Simulation summary

crystal; symmetry; theory; result
TmRu2Ge2; I4/mmm; DFT (r2SCAN); "absorption cross section per particle volume (C_abs/V) for a small sphere immersed in water, 400 to 700 nm 16 μm²/μm³; absorption cross section per particle volume (C_abs/V) for a small sphere immersed in water, 700 to 1350 nm 8.1 μm²/μm³"
CrMgO6Si2; Pbca, orthorhombic; hybrid DFT (HSE06); maximum absolute site-projected moment within Cr spheres 3.15 μB